Computed values

crystal & symmetry & system & functional & remark & WF [eV] & experimental value \\
\hline
Fe2GaAs & P21 & (100) surface, 13.6 Å film & LDA & doubtful & 4.72 & - \\
PdAuSn8 & C222 & (010) surface, 17.4 Å film & GGA-PBEsol & - & 4.06 & - \\
cobalt metal & Fm$\bar{3}$m, cubic & (111) face, 14.2 Å thick & GGA-PBE & - & 4.99 & Co (fcc, Fm-3m): work function = 5 eV \\
FeB-type titanium monoboride & - & (001) face, 6.7 Å thick & rev-vdW-DF2 & - & 3.86 & - \\